LiInCr4S8 (F-43m) by r²SCAN → band centre from the valence band top (filled shells, S 3p) -2.73 eV
Ag3SnCl7 (Cm) by r²SCAN+rVV10 → band centre from the valence band top (filled shells, Cl 3p) -2.94 eV
GeH2I2 (C2/m) by r²SCAN+rVV10 → band centre from the valence band top (filled shells, I 5p) -1.95 eV
K2AuTaS4 (Fddd) by r²SCAN+rVV10 → band centre from the valence band top (filled shells, S 3p) -2.44 eV
ZnSnSbP (Cc) by r²SCAN+rVV10 → band centre from the valence band top (filled shells, Sb 5s) -9.37 eV, electrons per atom (filled shells, Sb 5p) 3.8, band centre from the valence band top (filled shells, Sb 5p) -2.65 eV, electrons per atom (filled shells, P 3p) 4.1, band centre from the valence band top (filled shells, P 3p) -3.43 eV
Tl2YAcSe4 (P2/m) by r²SCAN+rVV10 → band centre from the valence band top (filled shells, Ac 5f) -2.26 eV, electrons per atom (filled shells, Se 4p) 4.6, band centre from the valence band top (filled shells, Se 4p) -2.32 eV
Li2Ba2CeS5 (C2/m) by r²SCAN → band centre from the valence band top (filled shells, S 3p) -1.23 eV
Tl2CuBrCl3 (Cmmm) by r²SCAN+U+rVV10 → band centre from the valence band top (filled shells, Br 4p) -2.06 eV, electrons per atom (filled shells, Cl 3p) 5.5, band centre from the valence band top (filled shells, Cl 3p) -2.36 eV
K3Tl2InI6 (C2/m) by r²SCAN+rVV10 → band centre from the valence band top (filled shells, In 5s) -2.49 eV, electrons per atom (filled shells, In 5p) 0.9, electrons per atom (filled shells, I 5p) 5.5, band centre from the valence band top (filled shells, I 5p) -1.67 eV
Rb2KGdI6 (C2) by r²SCAN+rVV10 → band centre from the valence band top (filled shells, Gd 4f) -4.42 eV, electrons per atom (filled shells, I 5p) 5.5, band centre from the valence band top (filled shells, I 5p) -0.94 eV
TlZnRuCl6 (P312) by r²SCAN+rVV10 → band centre from the valence band top (filled shells, Ru 4d) -2.31 eV, electrons per atom (filled shells, Cl 3p) 5.4, band centre from the valence band top (filled shells, Cl 3p) -3.42 eV
RbYZnCl6 (P-31c) by r²SCAN+rVV10 → band centre from the valence band top (filled shells, Cl 3p) -1.10 eV
Cs2InI5 (I4mm) by r²SCAN+rVV10 → band centre from the valence band top (filled shells, I 5p) -1.23 eV
Na2AgAsSe4 (I-4) by r²SCAN+rVV10 → band centre from the valence band top (filled shells, Se 4p) -2.57 eV
BaGeS2 (P21/c) by r²SCAN+rVV10 → band centre from the valence band top (filled shells, S 3p) -2.24 eV
CuPH2Se4 (P1) by r²SCAN → band centre from the valence band top (filled shells, Se 4p) -3.17 eV
K2Sb2TeSe3 (P1) by r²SCAN+rVV10 → band centre from the valence band top (filled shells, Te 5s) -10.21 eV, electrons per atom (filled shells, Te 5p) 4.6, band centre from the valence band top (filled shells, Te 5p) -1.53 eV, electrons per atom (filled shells, Se 4p) 4.7, band centre from the valence band top (filled shells, Se 4p) -1.90 eV
Tl2BaTe2 (R-3m) by r²SCAN+rVV10 → band centre from the valence band top (filled shells, Te 5s) -10.34 eV, electrons per atom (filled shells, Te 5p) 4.9, band centre from the valence band top (filled shells, Te 5p) -1.73 eV
CsZnUS3 (Cmcm) by r²SCAN+rVV10 → band centre from the valence band top (filled shells, U 5f) -0.60 eV, electrons per atom (filled shells, S 3p) 4.8, band centre from the valence band top (filled shells, S 3p) -4.34 eV
Rb2NaTl3Cl6 (C2/m) by r²SCAN+rVV10 → band centre from the valence band top (filled shells, Cl 3p) -1.46 eV
Rb3InBr6 (P21/c) by r²SCAN+rVV10 → band centre from the valence band top (filled shells, Br 4p) -0.83 eV
Ba4GeP4 (P42/nmc) by r²SCAN+rVV10 → band centre from the valence band top (filled shells, P 3p) -1.41 eV
GaIBr (P1) by r²SCAN+rVV10 → band centre from the valence band top (filled shells, Br 4p) -2.30 eV
Rb2LiGdCl6 (Fm-3m) by r²SCAN+rVV10 → band centre from the valence band top (filled shells, Cl 3p) -1.16 eV